Calculated properties

* a-SiO2 (4.1 OH/nm²), Mo(CO)6 adsorbed on a full inhibitor layer of 1,3-dimethylimidazol-2-ylidene (bound by IMe + H* → C5H9N2*; 0.7 per nm²), 1.45 nm² cell: transition-state theory on optB88-vdW//r²SCAN+rVV10 (remark: not checked against measurements; one patch of a glass that a learned potential made; the slab has a lower form; with estimated vibrations) Arrhenius activation energy of molecular desorption (250 °C) 0.62 eV, log10 of the rate constant of molecular desorption in s⁻¹ (150 °C) 9.0, log10 of the rate constant of molecular desorption in s⁻¹ (250 °C) 10.4, log10 of the rate constant of molecular desorption in s⁻¹ (350 °C) 11.4
* amorphous InGaZnO4 cooled from the melt at 3 K/ps, Ga atom (bonded to 4 O; 3.44 Å from the defect) at an O vacancy (charge 0; the missing O was bonded to 1 Ga and 3 Zn; nearest metals Ga at 1.6 Å, Zn at 1.8 Å, Zn at 1.8 Å, Zn at 3.1 Å and Ga at 3.4 Å): LAK on r²SCAN geometries (remark: such values missed their lab check; a learned potential made the glass) quadrupole coupling C_Q of ⁷¹Ga 33.5 MHz
* Si(111), with one H on each top Si atom, then modified (added HCl: 5.2 per nm²), recoil ejection of Cl from the surface, kick along the outward normal to the Cl atom, which has 1 Cl-Si bond to the surface and is outermost, 1.15 nm² cell at 0 K, one trajectory after a recoil of 6.204 eV: r²SCAN molecular dynamics magnetic moment within the Cl's atomic spheres (at 9.27 fs) 0.00 μB, magnetic moment within the Cl's atomic spheres (at 20.02 fs) 0.00 μB, magnetic moment within the Cl's atomic spheres (at 32.65 fs) 0.00 μB, magnetic moment within the Cl's atomic spheres (at 45.85 fs) 0.00 μB, magnetic moment within the Cl's atomic spheres (at 63.45 fs) 0.44 μB, magnetic moment within the Cl's atomic spheres (at 83.25 fs) 0.49 μB
* monoclinic hafnium(IV) oxide (space group No. 14), pair made of hafnium-site yttrium and interstitial hydrogen, charge 0, atom: Hf with 7 O at 2.08 to 2.18 Å and 1 H at 2.34 Å, 2.3 Å from the defect: PBEsol ΔSCF on r²SCAN geometries (remark: such values missed their lab check, which had only other elements; the frozen core may make Hf's shifts 10 to 20% too large) core-level Hf 4f binding-energy shift (relative to the perfect crystal) 0.17 eV
* single adatom of Mo on Ru(0001) with one quarter of its top-layer sites taken by Ge: r²SCAN+rVV10 (remark: this method missed its lab check on metal adatoms; the slab's magnetism may be an artefact; the added element's arrangement is assumed) adsorption energy from the free atom (negative if bound) -4.248 eV
* Sn-substituted 4H-SiC (P63mc, dopant concentration 7.6×10²⁰ cm⁻³, 1.56% of C positions), periodic array of neutral dopants, site beside 4 Si (hexagonal), at the undoped r2SCAN lattice, site symmetry 3m, no spin-orbit coupling: LAK on r²SCAN geometries (remark: not checked against measurements; another form is close in energy, and other methods may prefer it) number of free carriers per dopant in the host's bands 0.00
* the reaction AlCl* → Al* + Cl* on Mo(111): rev-vdW-DF2 (remark: this method missed its lab check) activation barrier from the adsorbed reactant 0.11 eV, energy of the transition state relative to the gas-phase reactant -3.42 eV
* free-standing (01-12)-cut membrane of corundum-structured Al2O3 (R-3c) comprising 3 cationic layers, indexed on a 4.8 × 4.8 × 13.0 Å cell, bare: r²SCAN on r²SCAN+rVV10 geometries (remark: not checked against measurements) surface energy (mean of both faces) 2.29 J/m², energy relative to the bulk α (corundum, R-3c) phase 1160.1 meV per cation, magnitude of the difference between its faces' vacuum levels 1.89 eV
* copper (Cu), pair made of a substitutional magnesium impurity and a lattice vacancy, in the lowest form on its migration path: GGA-PBEsol (remark: this method missed its lab check) relaxation volume 1.5 Å³
* beta-Ga2O3 (space group C2/m), Cd on Ga's site, charge -1, on the Ga site with 6 O at 1.94 to 2.07 Å, atom: O with 2 Ga at 1.80 Å and 1 Cd at 2.14 Å, 2.1 Å from the defect: PBEsol ΔSCF on r²SCAN geometries (remark: such values missed their lab check) core-level O 1s binding-energy shift (relative to the same site in the perfect crystal) -0.91 eV, core-level O 1s binding-energy shift (relative to the mean over O's sites in the perfect crystal) -0.80 eV
* β-trisilicon tetranitride, interstitial silver, net spin 1 μB at charge -2 and 0 μB at charge -3: HSE06 hybrid DFT (remark: one charge is never the lowest (negative U); such values missed their lab check) emission width at 0 K (hole capture at charge -3) 0.57 eV
* SiHCl3* → SiHCl2* + Cl* on the Si-terminated C54-TiSi2(111) surface: harmonic transition-state theory on RPBE//rev-vdW-DF2 (remark: an adsorbed state has a lower form, perhaps behind a barrier; a pose with a barely broken bond is lower; a lower path, on which other bonds change too, may exist; the reactant is unbound in this method, so this means little) log10 of the forward rate constant in s⁻¹ (200 °C) 1.7, log10 of the forward rate constant in s⁻¹ (300 °C) 3.5, log10 of the forward rate constant in s⁻¹ (400 °C) 4.8